{"formula": "V2PO4F", "sg": "I41/amd", "xc": "r²SCAN+U", "maximum local moment m_max [μ_B]": 2.22, "net magnetization [T]": 0.00, "E(lowest non-FM order) − E(FM) [meV per magnetic atom]": -192}
{"formula": "Mn5MoC3", "sg": "Cm", "xc": "GGA-PBEsol", "maximum local moment m_max [μ_B]": 1.53, "net magnetization [T]": 1.00, "absolute spin polarisation at the Fermi level [%]": 22, "E(lowest non-FM order) − E(FM) [meV per magnetic atom]": 25}